First-principles data

1. Al3V2As3 (space group R32), spins alternating (10-11) planes: GGA-PBEsol atomic volume 15 Å³ per atom